* Sc2 Se1 Si1 (No. 166), (11-20) surface, 5.7 Å thick film: HSE06 (remark: doubtful: it includes the strain energy of another functional's geometry) surface energy 1.48 J/m²
* WPt3 (Pmmn), (100) surface, 9.1 Å film: HSE06 work function 5.44 eV